Nb-Ta compound Nb<sub>7</sub>Ta (space group I4/mmm) / rev-vdW-DF2 / average DOS within approximately ±0.2 eV of the Fermi level 1.492 states/eV per atom
Fe-Pd-Cu compound FePd<sub>2</sub>Cu (space group P4/mmm), -0.75% uniaxial strain along [001] / DFT-HSE06 (remark: doubtful: the cells may be in different spin or electronic states, so their differences needn't come from the stated change) / average DOS within approximately ±0.2 eV of the Fermi level 0.268 states/eV per atom / DOS spin polarization near E<sub>F</sub> -28.25 % / maximum local spin moment 3.674 μB / uniaxial tensile stress (negative in compression) 3.231 GPa